Computed values

Within r2SCAN, interstitial O near the interface of HfO2/SiO2 on Si(001) (0.8 Å into the Si from interface 1, the upper (001) face of Si against SiO2, bonded to 2 Si at charge 0, bonded to 2 Si at charge -2) (remark: one site in one model; one charge is only metastable; the defect moves or rebonds away from this site; not converged with the cell's size; its depth differs with its charge; the same calculation in HSE06 missed its lab check) is found to have a transition level above valence band of Si (0/-1) of 5.05 eV and a transition level above valence band of Si (-1/-2) of -3.66 eV.
Within HSE06 on r2SCAN geometries, a Zn atom (bonded to 3 O; to 4 O without the defect; 1.83 Å from the defect) at an O vacancy (charge 0; the missing O was bonded to 1 In, 1 Ga and 1 Zn; nearest metals Ga at 1.6 Å, Zn at 1.8 Å, In at 2.5 Å, Zn at 3.2 Å and Ga at 3.3 Å) in a-InGaZnO (In:Ga:Zn = 1:2:1) (remark: such values missed their lab check; a learned potential made the glass; the sign means little, as η is near 1) is found to have a quadrupole coupling C_Q of ⁶⁷Zn of -16.3 MHz.
The N–Hf complex (N_O–Hf_Al) in α-alumina (R-3c) (charge -1, spin 1/2, about C1 symmetry, nucleus: Al with 6 O at 1.81 to 1.99 Å, 3.58 Å from the atom with the most spin) was studied in DD-PBE0 on HSE06 geometries (remark: the isotropic part lacks core polarization), where its isotropic ²⁷Al hyperfine coupling a equals 16.7 MHz and its axial ²⁷Al hyperfine coupling b (A∥ = a + 2b) equals 0.78 MHz.
An ordered monolayer of the thiol C12H26S (R-SH → RS* + ½ H2, R = dodecyl) on bare Ru(10-10) (3.49 molecules per nm², 2 per cell) was studied in r2SCAN+rVV10 on rev-vdW-DF2 geometries (remark: this kind of calculation missed its lab check; such changes were mostly too negative), where its change in work function on coating equals -1.37 eV.
indium interstitial close to the amorphous Al2O3/amorphous InGaZn4O7 interface (4.6 Å into the amorphous Al2O3 from interface 1, bonded to 5 O at charge +3, bonded to 1 Al + 3 O at charge +1) was studied in HSE06 (remark: one site in one model; includes a wider rearrangement of the stack; not converged with the cell's size; this method missed its lab check), where its effective correlation energy U (charge +2) equals -1.43 eV.
C at the Σ3 (112) symmetric tilt boundary with a [1-10] tilt axis in fcc iridium (solute concentration per unit boundary area: 1.38 nm⁻²) was studied in RPBE (remark: the same calculation in r2SCAN missed its lab check), where its segregation energy from its most stable site in bulk Ir (negative if bound) (most stable site) equals -0.92 eV.
Within RPBE//r2SCAN+rVV10, the reaction Ga(hfac)2* + F* + Hhfac(g) → Ga(hfac)3* + HF(g) at a top Ga atom (originally bonded to 3 N and 3 F) on (0001) surface of GaN with an F : top-Ga ratio of 3 : 4 (in-plane supercell area: 1.40 nm2) (remark: not checked against measurements; a state may be metastable; crowded by its periodic images; the polar slab has an unscreened field) is found to have a reaction energy of the ligand's uptake of 1.40 eV.
Within TASK on r2SCAN+rVV10 geometries, 2H-MoTe2 (P63/mmc) with Sb on 2.08% of the Te sites (5.4×10²⁰ cm⁻³) (bulk layered crystal, periodic array of neutral dopants, at the undoped r2SCAN+rVV10 lattice, no spin-orbit coupling) (remark: not checked against measurements) is found to have a shift on doping of the lowest level into which the valence band edge splits of -0.369 eV, a spectral weight of the lowest level into which the valence band edge splits of 9 %, a shift on doping of the second-lowest level into which the valence band edge splits of 0.079 eV and a spectral weight of the second-lowest level into which the valence band edge splits of 90 %.
Within HSE06-D3(BJ)//r2SCAN+rVV10 with a ωB97M-V cluster correction, the etch step (*Si)3CH + H(g) → (*Si)2CH2 + *Si• (H• breaking the C-Si back bond, from the C side) on hydrogen-terminated 4H-SiC(000-1) with one C-H bond per top-layer C atom (lateral cell size: 0.98 nm²) (remark: not checked against measurements; on the hexagonally stacked one of this polytype's two terraces) is found to have an adsorption energy before reaction (negative if bound) of 0.04 eV and a reaction energy (from the separated reactants to the product) of 0.59 eV.
Within rev-vdW-DF2, SiH2Cl2(ads) → SiHCl2(ads) + H(ads) on Si-terminated NbSi2(10-12), CH3-precovered at 7.8 nm⁻² (periodic surface cell of 1.53 square nanometres) (remark: this method missed its lab check on clean surfaces' barriers; the surface itself rearranges; the layer rearranges into a higher form than its reference, and a lower one may exist; may include a further rebuilding of the surface; the barrier may be far too high, as the top wasn't joined to the reactant; any barrier to entering the layer is left out; no saddle, as the path falls straight to the products) is found to have an energy of the proposed path's top relative to the gas-phase reactant of 0.39 eV.
The Si–N complex (Si_Ga–N_As) in zinc blende gallium arsenide (F-43m) (most stable geometry for each charge state) was studied in HSE06, where its lowest principal value of the elastic dipole (positive if it expands the crystal) (charge -1, Fermi level at the valence band top) equals -20.2 eV, its middle principal value of the elastic dipole (positive if it expands the crystal) (charge -1, Fermi level at the valence band top) equals -15.6 eV and its highest principal value of the elastic dipole (positive if it expands the crystal) (charge -1, Fermi level at the valence band top) equals 1.4 eV.
Within rev-vdW-DF2, an adlayer of MoCp on Si-terminated Mo5Si3(110) (periodic surface cell of 1.01 square nanometres) (remark: at best metastable in rev-vdW-DF2; a forced packing, past saturation; the program warned about an electronic state) is found to have a work function (6.0 per nm²) of 3.93 eV and a mean Bader charge per adsorbate (6.0 per nm²) of -0.03 e.
A Hf atom (bonded to 6 O at 2.05 to 2.37 Å and 1 N at 2.09 Å; bonded to the added N; 2.8 Å into the orthorhombic Hf0.5Zr0.5O2 from the electrode's outer plane that the polarization points towards) at interstitial N (1.5 Å outside the electrode's outer plane that the polarization points towards) in a stack of TiN(111)/o-Hf0.5Zr0.5O2/TiN(111) heterostructure with extra O at an areal density of 5.6 nm⁻² was studied in r2SCAN ΔSCF (remark: atoms' shifts narrowly missed their lab check; one small model of the interface; the oxide has a head-to-head domain wall; includes a wider rearrangement of the stack; a final state screened by an electron from the metal, up to 1 eV under the poorly screened one; the oxide's binding energies are probably too high), where its difference of the Hf 4f binding energy from that of gaseous HfF4 (the solid's counted from the Fermi level, and the gas's from the vacuum level) equals -8.59 eV.
The C–As complex (C_O–As_Si) in quartz (silica) (P3221) (overall spin moment 2 μB when the defect charge is +3, 1 μB when it is +2, metastable arrangement when it is +2) was studied in HSE06 (remark: it has rearranged away from the named sites; one charge is never the lowest (negative U); the same atoms are lower as another defect; the spin is unsure; the pair isn't bound at some charges; an unsure charge correction; such barriers missed their lab check, and real ones can be far lower), where its classical capture barrier from the configuration-coordinate curves (hole capture at charge +2) equals 0.05 eV and its Marcus capture barrier (hole capture at charge +2) equals 0.06 eV.
A Mg-for-Sc substitution in cubic scandium oxide (Ia-3) (Sc site in a shell of 6 O, mean radius 2.12 Å, charge states 0 and -1 with net moments of 1 μB and 0 μB respectively, the 0 state being metastable) was studied in HISS (remark: the same atoms are lower as another defect; such values missed their lab check), where its effective phonon energy (charge 0, along the 0/-1 configuration coordinate) equals 43 meV, its relaxation energy (charge -1, from the geometry of charge 0) equals 1.64 eV, its Huang Rhys factor (charge -1, from the geometry of charge 0) equals 29, its effective phonon energy (charge -1, along the 0/-1 configuration coordinate) equals 52 meV and its emission width at 0 K (electron capture at charge 0) equals 0.69 eV.
a parallel-aligned CdBr2 homobilayer with AbC/AbC registry (stacking listed bottom to top, anions in uppercase) was studied in r2SCAN+rVV10 (remark: not checked against measurements), where its valence band maximum relative to the vacuum above (at Γ) equals -7.543 eV, its share of the valence band maximum on layer 1 from the bottom equals 50 %, its share of the valence band maximum on layer 2 from the bottom equals 50 %, its conduction band minimum relative to the vacuum above (at Γ) equals -3.843 eV, its share of the conduction band minimum on layer 1 from the bottom equals 50 % and its share of the conduction band minimum on layer 2 from the bottom equals 50 %.